First-principles data

According to phonons alone in r2SCAN, at 300 K, HfTiB₄ (P6/mmm, hexagonal) has a mean free path of electrons at 300 K in r2SCAN of 40.4 nm.